Computed values

With DFT-PBE, we obtain for RuOs in C2/m a density of states N(E) averaged over approximately EF ± 0.4 eV of 0.734 states/eV per atom, a ħω_p (directional average) of 7.978 eV, a product of resistivity and electron mean free path, averaged over directions of 5.549 10⁻¹⁶ Ω m² and an alloy formation energy referenced to the P63/mmc phases of osmium and ruthenium of -8.518 meV per atom.

With DFT-PBE, we obtain for RbK₃Hg₂O₄ in Amm2, #38 a direction-averaged hole mass mh (harmonic mean) of 2.431 m₀.

Calculations on the (10-11) surface of ThCu2 in P6/mmm (10.1 Å film) with optB86b-vdW yield a density of states N(E) averaged over approximately EF ± 0.2 eV of 0.885 states/eV per atom.

Calculations on 1T-PtSe₂ (ε_biaxial = -1.5%, strain plane (0001)) with PBE+D3(BJ) yield a density of states N(E) averaged over approximately EF ± 0.4 eV of 0.264 states/eV per atom.